First-principles data

O2/Re(0001) (θ_O = 1/2 ML)
functional: the mean of r²SCAN and BEEF-vdW
E_a for O2 dissociation: 0.00 eV
energy of dissociative adsorption of O2: -5.90 eV
work function prior to adsorption of O2: 5.72 eV

O2 on an Os(0001)-supported Cu monolayer precovered with 1/2 ML of oxygen
functional: PET-MAD (a learned potential)
E_a for O2 dissociation: 0.00 eV
energy of dissociative adsorption of O2: -2.06 eV